DFT results

With r²SCAN, we obtain for MnPd$_3$ (No. 139) a mean Bader charge (Mn) of 0.97 e and a mean Bader charge (Pd) of -0.32 e.
Calculations on ScMn$_3$Ge$_2$ (No. 194) with r²SCAN yield a mean Bader charge (Sc) of 1.57 e, a mean Bader charge (Mn) of 0.32 e and a mean Bader charge (Ge) of -1.27 e.
With r²SCAN+rVV10, we obtain for C$_{15}$H$_{11}$Cl$_2$NOS (No. 2) a mean Bader charge (C) of 0.14 e, a mean Bader charge (H) of 0.08 e, a mean Bader charge (O) of -1.23 e, a mean Bader charge (N) of -1.27 e, a mean Bader charge (S) of 0.03 e and a mean Bader charge (Cl) of -0.26 e.
Calculations on Ga4Al2Sn (P-1) with r²SCAN yield a mean Bader charge (Ga) of -0.34 e, a mean Bader charge (Al) of 0.61 e and a mean Bader charge (Sn) of 0.12 e.